First-principles data

crystal, space group, system, theory, remark, substitution energy [eV]
ordered In₀.₅Ga₀.₅Te, -, "substitutional nickel impurity at the indium site in a sheet, 1/9 substitution", PBEsol, doubtful, 1.6
V₂Ti₃ZrC₆, C2/m, "substitutional lead impurity at the vanadium site, 1/6 substitution", LDA, doubtful: it includes the strain energy of another functional's geometry, 8.5
Nb4W2Mo3, P-3m1, "Zr substituting for Nb (14-fold site), 1 in 16", BLYP, doubtful: it includes the strain energy of another functional's geometry, 0.2
η-Cu₃Ti₃O, -, "substitutional chlorine impurity at the oxygen site, 1/4 substitution", optPBE-vdW, doubtful: it includes the strain energy of another functional's geometry, 4.9
CuAgSr₆, P3̄1c, "substitutional palladium impurity at the silver site, 1/4 substitution", r2SCAN+SOC, doubtful: it includes the strain energy of another functional's geometry, -1.0
ThSi2-type YSi₂, -, "substitutional gallium impurity at the silicon site, 1/36 substitution", HSE06, -, -0.4
W₂InLiO₈, C2/c, "substitutional zinc impurity at the lithium site, 1/4 substitution", PBEsol, -, 2.6
Pd₄Zr₃, R3̄, "substitutional platinum impurity at the palladium site (site 2 of 3), 1/16 substitution", r2SCAN+SOC, doubtful: it includes the strain energy of another functional's geometry, -0.6
Nb2Ni, I4/mcm, "Mo substituting for Nb, 1 in 16", AM05, doubtful: it includes the strain energy of another functional's geometry, 0.3
Ti5ZnGa2, C2/m, "Au substituting for Zn, 1 in 4", HSE06, -, -0.6
Mo₅WTa₆, C2/m, "substitutional vanadium impurity at the molybdenum site (site 3 of 3), 1/10 substitution", r²SCAN, -, 0.4
InZrTe, P4/nmm, "substitutional selenium impurity at the tellurium site, 1/8 substitution", LDA, doubtful: it includes the strain energy of another functional's geometry, -0.4
SrMg2AuGa, I4mm, "Zn substituting for Mg, 1 in 10", HSE06, -, 0.1
ULi₆O₆, R3̄m, "substitutional fluorine impurity at the oxygen site, 1/24 substitution", HSE06, doubtful: it includes the strain energy of another functional's geometry, -1.2
Ta₂Ti₂C₃, P1̄, "substitutional tin impurity at the tantalum site, 1/8 substitution", r²SCAN, -, 5.2
NbMo3Se6Te2, P1, "Bi substituting for Te (next to 1 Mo and 2 Nb), 1 in 4", MACE-MPA-0 (machine-learned potential), doubtful: it includes the strain energy of another functional's geometry, 0.9